ordered Zr2CSi0.5Sn0.5 (P-6m2), neutral carbon vacancy, 32-atom cell / HSE06 / near-Fermi-level density of states (DOS, window half-width ≈ 0.4 eV) 0.346 states/eV per atom
L12 Fe3Ge, cadmium-on-iron substitution, 1 in 24 / HSE06 (remark: doubtful) / energy of substitution 1.48 eV